Computed values

crystal, symmetry, case, functional, average outward breathing displacement of the defect's nearest neighbours [angstrom], largest atomic shift in the host crystal [angstrom]
Cs₄Rb₂SbBi, "P6̄m2, hexagonal", "neutral Rb vacancy (9-fold site), 32-atom cell", r²SCAN, -0.220, 0.415
ordered NbAs₀.₅P₀.₅, "C2, monoclinic", "neutral Nb vacancy (site 2 of 4), 36-atom cell", r²SCAN, -0.004, 0.097